r²SCAN with semicore states predicts that an O atom (bonded to 1 In, 1 Ga and 2 Zn at 1.88 to 2.23 Å) in amorphous InGaZnO4 (defect-free, quenched sample 3) (remark: such values missed their lab check; a learned potential made the glass) has a NQCC C_Q for ¹⁷O of -2.96 MHz.